Computed values

- FeAsO$_{4}$ (Cmcm): r2SCAN+U density 4.62 g/cm³, energy above competing phases -28 meV/atom [lab value: FeAsO4 (monoclinic, P21/c): density 4.32 g/cm³ (single crystal, specific gravity)]
- SrCaNi3 (P-3m1): r2SCAN+rVV10 density 4.34 g/cm³, energy above competing phases 43 meV/atom, cohesive energy 3.82 eV/atom, states at Fermi level 0.68 per eV per atom
- KW19N30 (Amm2): r²SCAN density 11.14 g/cm³, energy above competing phases 111 meV/atom, cohesive energy 6.37 eV/atom, states at Fermi level 0.22 per eV per atom
- gadolinium tantalum oxide (GdTa$_{3}$O$_{9}$) (P2$_{1}$/m): r²SCAN density 8.58 g/cm³, energy above competing phases -1 meV/atom, cohesive energy 7.41 eV/atom
- Li$_{3}$Zr$_{12}$O$_{8}$N$_{8}$ (R$\bar{3}$m): r²SCAN density 6.11 g/cm³, energy above competing phases 92 meV/atom, cohesive energy 6.74 eV/atom, states at Fermi level 0.32 per eV per atom
- TcMo8S15 (P3m1): r2SCAN+rVV10 density 5.27 g/cm³, energy above competing phases 115 meV/atom, cohesive energy 5.01 eV/atom
- Al$_{4}$Si$_{4}$C$_{7}$ (R$\bar{3}$m): r²SCAN density 3.10 g/cm³, energy above competing phases 75 meV/atom, cohesive energy 5.94 eV/atom
- Ba2Ta7O9S (P4mm): r²SCAN density 10.29 g/cm³, energy above competing phases 59 meV/atom, cohesive energy 7.11 eV/atom, states at Fermi level 0.14 per eV per atom
- Cu27Se16 (P2): r²SCAN density 6.79 g/cm³, energy above competing phases 32 meV/atom, cohesive energy 3.53 eV/atom, states at Fermi level 0.59 per eV per atom
- La3NTe3 (Pnma): r2SCAN+rVV10 density 6.17 g/cm³, energy above competing phases 36 meV/atom, cohesive energy 5.45 eV/atom
- Zr$_{13}$Pd$_{10}$Cu$_{3}$Sn$_{13}$ intermetallic (P1): r²SCAN density 8.04 g/cm³, energy above competing phases 28 meV/atom, cohesive energy 5.07 eV/atom, states at Fermi level 0.23 per eV per atom
- BiMg8RhSn14O40 (P1): HSE06 density 5.63 g/cm³